At the HSE06 hybrid DFT level, substitutional nitrogen in carbon in Fd-3m, No. 227 (net charge -1 e) (remark: from a small supercell, whose images affect the defect strongly) shows an on-site spring constant k<sub>min</sub> of nitrogen in the most compliant direction of 25.3 eV/Å², an on-site force constant of N along the intermediate principal axis of 57.8 eV/Å² and an on-site spring constant k<sub>max</sub> of nitrogen in the direction of greatest stiffness of 57.8 eV/Å². According to HSE06 hybrid DFT, wurtzite AlN in P63mc has an on-site spring constant k<sub>min</sub> of nitrogen in the most compliant direction of 21.2 eV/Å², an on-site force constant of N along the intermediate principal axis of 22.4 eV/Å² and an on-site spring constant k<sub>max</sub> of nitrogen in the direction of greatest stiffness of 22.4 eV/Å².